Calculated properties

## SiH3Cl(ads) → SiH3(ads) + Cl(ads) on Si-terminated PtSi(011), axes b < a < c, at an Si precoverage of 15.8 nm⁻², cell cross-section 1.58 nm^2
optB88-vdW//rev-vdW-DF2 results
remark: the same calculation in rev-vdW-DF2 missed its lab check on clean surfaces' barriers; the search may have missed a lower arrangement of the layer
activation barrier relative to the adsorbed reactant: 0.55 eV
transition-state energy referenced to the vapor-phase reactant: 0.10 eV

## the reaction CH3CH2OH* → CH3CHOH* + H* on Mo(110) precovered with 2.9 (CH3)3CN per nm², 1.75 nm² cell
r²SCAN+rVV10//rev-vdW-DF2 results
remark: the same calculation in rev-vdW-DF2 missed its lab check on clean surfaces' barriers
activation barrier relative to the adsorbed reactant: 0.75 eV
reverse reaction barrier with respect to separately adsorbed products: 1.34 eV

## the reaction Al(CH3)2Cl* → Al(CH3)Cl* + CH3* on Al-terminated RuAl(100) precovered with 13.0 F per nm², 1.07 nm² cell
RPBE//rev-vdW-DF2 results
remark: the surface itself rearranges; the layer rearranges into a higher form than its reference, and a lower one may exist; an adsorbed state may be short-lived; the barrier may be too high, as the path starts above the reactants' lowest state
activation barrier relative to the adsorbed reactant: 0.82 eV

## dissociation step *CH3N(CH3)CH2CHN(CH3)CH3 → *CH3N(CH3)CH2CH + *N(CH3)2 on the (110) facet of CoSi2 terminated by both Co and Si
RPBE//rev-vdW-DF2 results
activation barrier relative to the adsorbed reactant: 0.88 eV

## the reaction Hf(CH3O)(MeCp)* → Hf(CH3O)* + (MeCp)* on Hf/N-terminated HfN(100)
rev-vdW-DF2 results
remark: this method missed its lab check
activation barrier relative to the adsorbed reactant: 2.04 eV

## the reaction N2O* → NO* + N* on Rh(111) precovered with 1.9 (MeCp) per nm², 1.57 nm² cell
RPBE//rev-vdW-DF2 results
remark: the reactant is unbound in this method, so this means little
activation barrier relative to the adsorbed reactant: 0.56 eV

## on Ir(100), the step Ir(CH3C(O)CHC(CH2)O)(a) → Ir(a) + CH3C(O)CHC(CH2)O(a)
RPBE//rev-vdW-DF2 results
remark: the barrier may be too low, as DFT didn't follow the whole path
activation barrier relative to the adsorbed reactant: 0.73 eV

## the reaction Al(N(CH3)2)2Br* → Al(N(CH3)2)2* + Br* on Al-terminated D023-ZrAl3(110)
optB88-vdW//rev-vdW-DF2 results
remark: the same calculation in rev-vdW-DF2 missed its lab check
activation barrier relative to the adsorbed reactant: 0.22 eV
transition-state energy referenced to the vapor-phase reactant: -2.83 eV